First-principles data

bare α-Al2O3(0001), surface Al atom (bonded to 3 O, and to C of the adsorbate; 0.4 Å above the adsorbate-free surface's top heavy atom) beside intact adsorbed hexafluorobutadiene, coverage 0.73 per nm²; HSE06 ΔSCF on r²SCAN+rVV10 geometries (remark: its lab check passed, but had no case like this); Al 2p3/2 relative binding energy (substrate line set to zero) -1.01 eV
dimerized Si(100) (2×1) fully covered by OH/H pairs, one per dimer, with the OH groups in line along one side of the row, Al atom (in AlCl; bonded to Cl, and to 2 O of the surface) of the adsorbed product of the step O-H* + O-AlCl2* → (O)2AlCl* + HCl (earlier: AlCl3 monomer binds at O-H and loses Cl as HCl), coverage 0.85 per nm²; r²SCAN ΔSCF on r²SCAN+rVV10 geometries (remark: not checked against measurements; the product may have lower forms); ΔBE(Al 2p3/2) vs. gas-phase AlCl3 (reference Al bonded to 3 Cl) -2.77 eV; Al 2p3/2 XPS shift due to initial-state effects, relative to Al with 3 bonded Cl neighbors in AlCl3 vapor -1.32 eV; Al 2p3/2 BE shift due to final-state effects, referenced to Al with 3 bonded Cl neighbors in AlCl3 vapor -1.45 eV